Simulation summary

gaseous RhCp (name: (cyclopentadienyl)rhodium) was studied in binary-encounter-Bethe (BEB) theory on G0W0 levels//ωB97X-D3(BJ) (remark: not checked against measurements), where its total electron-impact ionization cross section at 50 eV equals 20.1 Å², its total electron-impact ionization cross section at 70 eV equals 20.8 Å², its total electron-impact ionization cross section at 100 eV equals 20.1 Å², its total electron-impact ionization cross section at 200 eV equals 15.9 Å², its total electron-impact ionization cross section at 500 eV equals 9.34 Å² and its total electron-impact ionization cross section at 1000 eV equals 5.67 Å². Within rev-vdW-DF2, the band of the bend of OH bonded to Si (mixed with the rock of CH3 bonded to N; the highest in wavenumber of 4 such; one mode per cell) at the reacting site after the step O-H* + Hf(NMe2)4 → O-Hf(NMe2)3* + HNMe2 on OH-terminated 4H-SiC(0001) (one OH per surface Si atom) (simulation cell of 1.0 nm²) (remark: not checked against measurements; an idealized termination; the product may have lower forms) is found to have an infrared intensity (per cell, field normal to the surface) of 34 km/mol. the reaction SiH3CH3* → CH3* + SiH3* on Si-terminated tetragonal MoSi2(112) precovered with 19.4 Mo per nm² (A = 1.24 nm²) was studied in harmonic transition-state theory on rev-vdW-DF2 (remark: this method missed its lab check on clean surfaces' barriers; an adsorbed state may be short-lived; it may split as it lands), where its log10 of the forward rate constant in s⁻¹ (200 °C) equals 8.2, its log10 of the forward rate constant in s⁻¹ (300 °C) equals 8.9 and its log10 of the forward rate constant in s⁻¹ (400 °C) equals 9.4. The Hf-Si pair (Hf_Al–Si_Al) in α-Al2O3 (q = -1, S = 1/2, approximately C3 symmetry) was studied in r2SCAN on HSE06 geometries (remark: this charge is never the stable one), where its net spin on all the Al atoms equals 0.04 electrons, its net spin on all the Hf atoms equals 0.04 electrons, its net spin on all the O atoms equals 0.43 electrons and its net spin on all the Si atoms equals 0.49 electrons. Within ωB97M-V//ωB97X-D3(BJ), gaseous Ti(O)H (name: hydridooxotitanium) is found to have an adiabatic electron affinity of 1.05 eV. Within LAK ΔSCF on r2SCAN geometries, a Zn atom (with a share of the trapped electrons; neighbours O at 1.96, 2.01 and 2.04 Å; nearest metal In at 2.61 Å; 1.57 Å from the defect) at an O vacancy (charge 0; the missing O was bonded to 1 In and 3 Zn; nearest metals Zn at 1.6 Å, In at 1.6 Å, Zn at 2.2 Å, Zn at 2.8 Å and In at 3.3 Å) in indium zinc oxide (amorphous, 1 In per 2 Zn) (remark: not checked against measurements; a learned potential made the glass; it may ionize in a larger cell) is found to have a core-level Zn 2p binding-energy shift (relative to its element's mean in the defect-free film) of -0.20 eV. Within PBEsol on rescaled r2SCAN geometries, an added oxygen atom in amorphous Ru80P20 (one cell, most stable site, distances to neighboring Ru atoms 1.99, 2.02, 2.03 and 2.08 Å, without ZPE correction) (remark: not checked against measurements; a learned potential made the glass) is found to have a solution energy at the most stable site (per atom, from triplet O2 gas) of -0.88 eV. a single Pt adatom on bare monoclinic HfO2(-111) was studied in r2SCAN+rVV10 (remark: this method missed its lab check on metal adatoms; the adatom is metastable, as it's lower once it enters or rearranges the surface), where its adsorption energy from the free atom (negative if bound) equals -3.188 eV. Within r2SCAN on r2SCAN+rVV10 geometries, an S atom (in F3S, which has no bond to the surface; bonded to 3 F) of reacted SF6 (split into F3S (with no bond to the surface), 2 × F (on In) and F (on P)) on clean (110)-oriented InP surface (adsorbed at a surface density of 0.68 × 10¹⁴ per cm²) (remark: other products may be lower; less sure, as electrons probably drifted into a level that the hole pulls down; a charge-transfer final state, so the main line may lie higher) is found to have a Bader charge of S (with the core hole, counting its charge) of 2.08 e and an adsorbate's gain of Bader electrons with the core hole (which overstates the charge transfer) of 0.61. Within r2SCAN+rVV10, the reaction H2O(g) → OH* + H* (dissociative adsorption; OH goes to the Ga atom and H to the Sb atom) at two bonded surface atoms (bare Ga and bare Sb) on clean GaSb(110) (1.58 nm² cell) is found to have a O-Ga distance at the transition state (a bond that the reaction forms) of 1.90 Å, a H-Sb distance at the transition state (a bond that the reaction forms) of 1.90 Å, a O-H distance at the transition state (a bond that the reaction breaks) of 1.48 Å and a lower bound on the transition state's imaginary frequency of 877 cm-1. an interstitial Y atom in a-SiOₓ (x = 1.5) (total cell charge 0, mean over cells of the lowest-energy site) was studied in DFT (r2SCAN) (remark: this method missed its lab check; the glass is a bond-switching model), where its distance from Y to its nearest atom equals 2.04 Å. Within DD-PBE0 on HSE06 geometries, the C-Hf pair (C_Si–Hf_Si) in β-Si3N4 (charge -3, spin 1/2, about C1 symmetry, nucleus: N with 1 C at 1.42 Å and 2 Si at 1.70 to 1.72 Å, 1.42 Å from the atom with the most spin) is found to have an isotropic ¹⁴N hyperfine coupling a of 4.72 MHz, an axial ¹⁴N hyperfine coupling b (A∥ = a + 2b) of 2.29 MHz, a quadrupole coupling eQVzz/h of ¹⁴N of -2.81 MHz and a net spin on the atom (in its Voronoi cell) of 0.049 electrons. A Zn atom (bonded to 4 O; 3.00 Å from the defect) at interstitial H (charge -1; as H on metal; nearest metals In at 1.9 Å, In at 2.0 Å, Zn at 2.5 Å, Zn at 2.8 Å and In at 3.0 Å) in indium zinc oxide (amorphous, 2 In per 1 Zn) was studied in DFT (r2SCAN) (remark: such values missed their lab check; a learned potential made the glass; usually not the lowest form at this charge), where its quadrupole coupling C_Q of ⁶⁷Zn equals 32.3 MHz and its field-gradient asymmetry η equals 0.83. Within r2SCAN+rVV10, NH2 adsorbed on the clean Ni(100) surface (adsorbed as the whole molecule, 1.04 per square nanometre) is found to have a deformation energy of the surface of 0.13 eV, a deformation energy of the adsorbate of 0.03 eV, an interaction energy of the deformed adsorbate and surface of -3.61 eV, a nonlocal dispersion term of the adsorption energy of -0.15 eV, a zero-point energy change on adsorption of 0.19 eV and a highest harmonic wavenumber of the adsorbate of 3524 cm-1. Within r2SCAN on r2SCAN+rVV10 geometries, I-substituted 2H-WS2 (P63/mmc, 6.25% of the S sublattice, 2.3×10²¹ dopants/cm³) (layered bulk, periodic dopants (q = 0), undoped r2SCAN+rVV10 cell, w/o SOC) (remark: not checked against measurements; the sampled k-points may miss some valleys) is found to have a Fermi level above the conduction band edge (undoped host with as many electrons in jellium) of 0.271 eV. IrCp(CO)2 adsorbed on Ir(111) precovered with 7.4 O per nm² (A = 1.61 nm²) was studied in rev-vdW-DF2 (remark: this method missed its lab check on clean surfaces; an adsorbate's ring lies on the surface, and has nearly left its metal; it binds differently on the clean surface), where its change in adsorption energy from the clean surface (positive if weaker) equals 1.22 eV.